| Formula | Symmetry | Case | Theory | Remark | Result |
|---|---|---|---|---|---|
| Ni2ZrSn | Fm-3m | - | PBEsol + Boltzmann transport with electron-phonon scattering | the same calculation in r2SCAN missed its lab check on Hall coefficients for a constant mean free path | normal Hall coefficient at 295 K (low field, negative for n-type conduction) 3.40 ×10⁻¹⁰ m³/C; lattice-scattering-limited Hall mobility at 295 K 6.0 cm2/V·s |
| Σ13 (31-40)[0001] symmetric tilt grain boundary in hcp Re | - | - | r2SCAN + Landauer transport | this method missed its lab check | area-specific resistance 1.75 fΩ m²; R̄ 66.1 %; Landauer conductance per unit cross-sectional area 0.3770 ×10¹⁵ S/m² |
| aqueous-phase [Ga(C₂H₄NO₂)(H₂O)₄]2+ | - | octahedral, singlet, ligand bound by 1 amine N and 1 carboxyl O; ligand, in any protonation state: glycinate | ωB97M-V/SMD//B3LYP-D4 with 12 explicit outer waters | - | total IAO charge on the outer water molecules 0.64 e |
| amorphous Al₂O₃ with 7.2×10¹⁴ OH/cm² | - | HfCl4 adsorbed on a full inhibitor layer of butylphosphonic acid (bound by BuPO3H2 + OH* → PC4H10O3* + H2O; 5.4 per nm²), 1.11 nm² cell | r2SCAN+rVV10 | one patch of a glass that a learned potential made; the reference layer relaxed to a lower form; the slab has a lower form | shortest Cl–H distance between the molecule and an inhibitor (Cl in the molecule, H in the inhibitor) 2.99 Å; elevation of the precursor's Hf above the highest non-hydrogen atom of the undisturbed layer 0.5 Å; net Bader charge on the adsorbed molecule 0.01 e |
| HF-mediated Si–Ge bond scission in the SiGe model cluster SiH(SiH₃)₂-GeH₃ in water | - | 3 further explicit waters, etchant at 1 mol/L, associative path | ωB97M-V/SMD//B3LYP-D4 | this method missed its lab check | Gibbs energy change ΔG for forming the prereaction complex from the separated reactants at 25 °C 31.6 kJ mol⁻¹; relative free energy ΔG of the adduct IM1 at 25 °C (separated reactants taken as zero) 79.6 kJ mol⁻¹; Gibbs free energy of the second intermediate (bond cleaved, new group on the central atom) relative to the separated reactants at 25 °C 106.1 kJ mol⁻¹; product-complex free energy at 25 °C, referenced to the free reactants -29.0 kJ mol⁻¹ |
| gaseous TaCl5(py) | - | name: pentachloro(pyridine)tantalum | ωB97M-V without VV10//ωB97X-D3(BJ) | not checked against measurements | electronic contribution to the mean static polarizability 26.9 Å3 |
| wurtzite GaN alloyed with Zn and Nb at 16.7% and 8.33% of the cation sites, respectively | - | stress-free, one quasi-random Ga36Zn8Nb4N48 cell, single domain | HSE06 | not checked against measurements | piezoelectric constant e33 0.85 C/m2; piezoelectric constant e31 -0.32 C/m2; piezoelectric constant e15 -0.22 C/m2; effective e31 of a clamped film -0.57 C/m2 |
| Ir6 cluster adsorbed on the clean (1̄11) surface of monoclinic HfO₂ | - | lowest form found, unreacted with the surface | rev-vdW-DF2 | the same calculation in r2SCAN+rVV10 missed its lab check; rests on an intact structure that is metastable against reacting with the surface | energy gain per atom on clustering of isolated adatoms (positive if clustering is favorable) 2.28 eV; energy required to detach a single atom from the cluster onto the bare surface as an isolated adatom 2.64 eV; formation energy per atom with respect to bulk metal 2.36 eV; mean adsorption energy per atom relative to free atoms (positive = exothermic) 5.35 eV; E_frag (4 + 2 atoms, fragments adsorbed) 2.90 eV; E_frag (3 + 3 atoms, fragments adsorbed) 2.64 eV |
| amorphous Si₃N₄, surface groups: 4.3 NH₂/nm² + 4.3 NH/nm² | - | CF3COOH adsorbed, 1.16 nm² cell | transition-state theory on HSE06-D3(BJ)//r2SCAN+rVV10 | not checked against measurements; one patch of a glass that a learned potential made; the slab has a lower form | Arrhenius activation energy of molecular desorption at 250 °C 0.85 eV; log10 of the molecular desorption rate constant in s⁻¹ at 150 °C 7.2; log10 of the molecular desorption rate constant in s⁻¹ at 250 °C 9.2; log10 of the molecular desorption rate constant in s⁻¹ at 350 °C 10.5; log10 of the molecular desorption rate constant in s⁻¹ at 450 °C 11.4 |
| the gas-phase dissociative ionization e⁻ + Co(OH)2 → Co(OH) + OH⁺ + 2 e⁻ | - | - | ωB97M-V//ωB97X-D3(BJ) | not checked against measurements; spin-contaminated | thermochemical threshold at 0 K 17.23 eV |
| wurtzite gallium nitride | - | complex of hydrogen at an interstitial site and boron substituting for gallium, charge +1, Cs symmetry, local vibrational mode: the 8th highest of 13, mostly of atoms other than the defect's H and B, in a phonon gap | r2SCAN | - | squared amplitude of the normalised mass-weighted eigenvector on one N atom at a distance of 1.01 Å from the defect H 0.45; proportion of the vibrational mode's kinetic energy carried by an N neighbour 1.52 Å away from the B of the defect (greater share of 2 such neighbours) 0.21; KE(N)/KE(mode) for N at 1.52 Å from defect B (lower ratio of 2 such atoms) 0.05; fractional contribution of the defect's boron atom to the kinetic energy of the mode 0.03; fractional contribution of the defect's hydrogen atom to the kinetic energy of the mode 0.03 |
| the reaction Ni(Cp)* + H* → Ni* + CpH* on Ni/Si-terminated NiSi(111) | - | - | rev-vdW-DF2 | this method missed its lab check; the saddle is only one stage's, and another may be higher; DFT didn't follow the whole path | E_a relative to separately adsorbed reactants 1.54 eV |
| diamond cubic Si | Fd-3m | interstitial vanadium (V, which isn't a vacancy), in its lowest form at each charge | HSE06 | the spin is unsure; a charge isn't stable at this strain | ΔE_form (+2% biaxial strain, (001) plane, q = 0) -105 meV |
| gaseous MoSCl2 | - | name: dichlorosulfidomolybdenum | binary-encounter-Bethe (BEB) theory on Hartree-Fock orbitals with an ωB97M-V threshold | not checked against measurements; Hartree-Fock's electronic state may differ from DFT's | Maxwellian electron-impact ionization rate coefficient at T_e = 2 eV 2.7e-16 m³/s; Maxwellian electron-impact ionization rate coefficient at T_e = 3 eV 2.5e-15 m³/s; Maxwellian electron-impact ionization rate coefficient at T_e = 5 eV 1.8e-14 m³/s; Maxwellian electron-impact ionization rate coefficient at T_e = 10 eV 9.5e-14 m³/s |
| perovskite (SrTiO₃)_8 containing 1 Ti-site Y and 1 O-site F | - | lowest arrangement found, stress-free, space group P1, pseudocubic axes a ≤ b ≤ c | LDA | not checked against measurements; the cell is polar, so this may be a frozen ferroelectric's response; omits the quantum motion that keeps real SrTiO3 non-polar; includes local shifts around the defects | P_ion (formal charges) 18.3 μC cm⁻² |
| SiHCl₃ adsorbed at the bare (100) facet of TiN | - | coverage 0.86 per nm², intact | r2SCAN+rVV10 | at best metastable, as a reacted form is lower in r2SCAN+rVV10 | net atoms-in-molecules (Bader) charge on the adsorbate -0.06 e; work function shift upon adsorption 0.76 eV |